Task: estimate the r2SCAN+SOC result for an isolated sheet of AgCdSb3 (space group I4mm) (2 layers).
Answer: DOS within ~0.2 eV of EF 0.391 states/eV per atom

Q: What does r2SCAN+D3(BJ) give for Li9Al4 (001) (space group C2/m) (10.3 Å film)?
A: The DOS within ~0.2 eV of EF is 0.274 states/eV per atom.

Task: estimate the LDA result for a thin film exposing the (100) face of niobium trialuminide (about 8 Å thick, with Ni for the outermost Al).
Answer: DOS within ~0.2 eV of EF 1.050 states/eV per atom

Task: estimate the PBEsol result for TiTa2N3 (001) (space group I4/mmm) (6.5 Å film).
Answer: DOS within ~0.2 eV of EF 0.624 states/eV per atom

Task: estimate the PBEsol result for the (001) surface of RuPt4 (space group Immm) (20.7 Å film).
Answer: DOS within ~0.2 eV of EF 1.174 states/eV per atom

Task: estimate the r²SCAN result for CoNiSi2 (010) (space group Pmc2_1) (17.2 Å film).
Answer: DOS within ~0.2 eV of EF 0.371 states/eV per atom

Q: What does PBE+D3(BJ) give for InAlBi2 (010) (space group Amm2) (6.0 Å film) (remark: doubtful)?
A: The DOS within ~0.2 eV of EF is 0.451 states/eV per atom.

Q: What does PBEsol give for the (010) surface of TaNbAsP (space group Imm2) (6.9 Å film)?
A: The DOS within ~0.2 eV of EF is 0.542 states/eV per atom.

Q: What does PW91 give for the (010) surface of BaPb (space group Cmcm) (19.4 Å film)?
A: The DOS within ~0.2 eV of EF is 0.395 states/eV per atom.

Task: estimate the PBEsol result for W2GeSi3 (space group Amm2) (remark: doubtful).
Answer: DOS within ~0.2 eV of EF 0.120 states/eV per atom

Task: estimate the PBEsol result for IrCo5 (010) (space group Cmmm) (10.5 Å film).
Answer: DOS within ~0.2 eV of EF 1.496 states/eV per atom, spin polarization ratio near the Fermi energy -33.27 % and maximum atom-resolved spin moment 1.760 μB

Task: estimate the PBE result for NbGa3 (space group I4/mmm).
Answer: DOS within ~0.2 eV of EF 0.154 states/eV per atom

Q: What does rev-vdW-DF2 give for a thin film exposing the (110) face of actinium (about 10 Å thick)?
A: The DOS within ~0.2 eV of EF is 1.772 states/eV per atom.

Q: What does PBEsol give for AgCuAl2 (space group Pmmm)?
A: The DOS within ~0.2 eV of EF is 0.283 states/eV per atom and the average electron speed at the Fermi level is 10.46 10⁵ m/s.

Task: estimate the PBE+D3 result for hR6-calcium disilicide (11-20) (3.9 Å film).
Answer: DOS within ~0.2 eV of EF 0.473 states/eV per atom

Task: estimate the r²SCAN result for CoNiGeSi (space group Pmc2_1).
Answer: DOS within ~0.2 eV of EF 0.318 states/eV per atom

Q: What does r²SCAN give for TaSi3C4 (11-20) (space group P3m1) (7.9 Å film)?
A: The DOS within ~0.2 eV of EF is 0.160 states/eV per atom.

Q: What does r²SCAN give for TiNb3C2N2 (space group P-6m2)?
A: The DOS within ~0.2 eV of EF is 0.405 states/eV per atom, the modulus of rigidity (Hill average) is 128.6 GPa, the Young's modulus (Voigt–Reuss–Hill average) is 338.1 GPa, the second-order elastic constant C11 is 566.8 GPa, the second-order elastic constant C12 is 183.7 GPa and the second-order elastic constant C13 is 153.4 GPa.

Task: estimate the LDA result for the (010) surface of CoCuSi2 (space group Pmn21) (15.6 Å film).
Answer: DOS within ~0.2 eV of EF 0.426 states/eV per atom

Task: estimate the PBEsol result for the (110) surface of CoNiCu2 (space group Pmmm) (4.1 Å film).
Answer: DOS within ~0.2 eV of EF 1.162 states/eV per atom, spin polarization ratio near the Fermi energy -65.22 % and maximum atom-resolved spin moment 1.768 μB

Q: What does PBE give for Cu2As (space group P4/nmm)?
A: The DOS within ~0.2 eV of EF is 0.358 states/eV per atom.

Q: What does optB88-vdW give for the (110) surface of MnFeNi2 (space group Pmmm) (4.2 Å film)?
A: The DOS within ~0.2 eV of EF is 0.932 states/eV per atom, the spin polarization ratio near the Fermi energy is -64.31 % and the maximum atom-resolved spin moment is 3.874 μB.

Task: estimate the PBEsol+D3(BJ) result for the (10-10) surface of InAlAs2 (space group P-3m1) (13.3 Å film).
Answer: DOS within ~0.2 eV of EF 0.424 states/eV per atom

Q: What does LDA give for a thin film exposing the (10-10) face of WMoGe2 (about 8 Å thick)?
A: The DOS within ~0.2 eV of EF is 0.717 states/eV per atom.

Q: What does PW91 give for an isolated sheet of 1T-TiSSe (4 layers)?
A: The DOS within ~0.2 eV of EF is 0.226 states/eV per atom.

Task: estimate the PBE result for the (100) surface of Ni2CuSn (space group Ama2) (4.3 Å film) (remark: doubtful).
Answer: DOS within ~0.2 eV of EF 0.660 states/eV per atom

Q: What does vdW-DF-C09 give for SrAgCoAs2 (100) (space group P4/nmm) (4.4 Å film)?
A: The DOS within ~0.2 eV of EF is 0.709 states/eV per atom.

Q: What does r²SCAN give for Ti2SiGe3 (space group C2)?
A: The DOS within ~0.2 eV of EF is 0.332 states/eV per atom.

Q: What does PBE give for the (11-20) surface of MoRh (space group P-6m2) (4.1 Å film)?
A: The DOS within ~0.2 eV of EF is 1.515 states/eV per atom.

Task: estimate the PBE result for Ga3AsBi2 (space group Imm2) (remark: doubtful).
Answer: DOS within ~0.2 eV of EF 0.062 states/eV per atom

Q: What does PBE give for the (10-10) surface of RuNi (space group R-3m) (3.7 Å film)?
A: The DOS within ~0.2 eV of EF is 2.015 states/eV per atom.

Q: What does revPBE give for the (100) surface of YTiGe (space group P4/nmm) (4.0 Å film)?
A: The DOS within ~0.2 eV of EF is 1.740 states/eV per atom.